DFT results

Crystal; Space group; Functional; Heat of formation [eV/atom]
AgBi2Te4; R-3m; r2SCAN+rVV10; -0.17
monoclinic SbTe₃; C2; r2SCAN+rVV10; -0.05
CuTi2SbO6; P-1; r2SCAN+rVV10; -2.42
rhombohedral Sn₂La₂O₅; R-3m; r2SCAN+rVV10; -2.45
trigonal InAuMgS₂; P3m1; r2SCAN+rVV10; -0.77
orthorhombic PdCu₃SbSe₅; P2₁2₁2₁; HSE06+D3; -0.25
monoclinic PdV₃Sb₃; P2₁/c; r2SCAN+rVV10; -0.27
tetragonal NiCa₄O₅; P4/nmm; r2SCAN+U; -2.83